Computed values

1. NiPt2I9 (P321, #150): DFT (PBEsol) (remark: doubtful: the cell and its end members may not have kept one structure) PtI3–NiI3 mixing energy (P321 endmembers as reference) -16.70 meV per atom